DFT results

Crystal & Space group & Case & Method & Calculated lowest direct band-gap energy E$_{dir}$ [eV] \\
\hline
CaPb$_2$Te$_3$ & Immm, orthorhombic & at the lattice parameters of CaSn$_2$Te$_3$ & WC & 1.298 \\